First-principles data

Crystal, Space group, Theory, Calculated band gap with SOC [eV]
Y₆AuSb₂, "P-62m, no. 189", r2SCAN+rVV10, 0.00
Hf₄NiN₂, "Cmcm, no. 63", r2SCAN, 0.00